Simulation summary

Crystal & Symmetry & Method & Formation energy [eV per atom] \\
\hline
MnCuB8 & No. 12 & DFT-PBEsol & 0.13 \\